(111)-oriented bixbyite Y₂O₃ with a clean surface, reaction YCl3(py)* + 3 H* (on O) → Y vacancy holding 3 H + YCl3(py)(g) (py = pyridine) at a top Y atom (originally bonded to 5 O), 1.94 nm² surface cell
functional: RPBE//r2SCAN+rVV10
remark: not checked against measurements; a state may be metastable
energy cost of releasing the etch product from the surface into the gas phase: 3.75 eV

hafnium diboride [P6/mmm, no. 191], Ag substitutional on Hf (Ag_Hf)
functional: DFT-r2SCAN
remark: not checked against measurements; may not be converged with the cell's size
heat of solution of silver (references: bulk Ag and bulk Hf): 6.08 eV

Ru(CH2CHCHCH2)(CO)3 adsorbed on Ru(0001) precovered with 10.1 O per nm², 1.59 nm² cell
functional: optB88-vdW//rev-vdW-DF2
remark: the same calculation in rev-vdW-DF2 missed its lab check on clean surfaces; a ligand is bound by another atom than usual
ΔE_ads (negative for stable adsorption): -1.47 eV
change in adsorption energy relative to the clean surface (positive = weaker binding): 2.53 eV

gas-phase abstraction by NH₂ from the nickel complex Ni(tmeda)Cl₂, yielding Ni(CH₃N(CH₂)CH₂CH₂N(CH₃)CH₃)Cl₂ and NH₃, tmeda: tetramethylethylenediamine
functional: PW6B95-D3(BJ)//ωB97X-D3(BJ) (ωB97X-V for some structures)
remark: the same calculation in ωB97M-V missed its lab check on activation energies; spin-contaminated
ΔH‡(298 K) relative to separated reactants on the doublet surface: 21.1 kJ mol⁻¹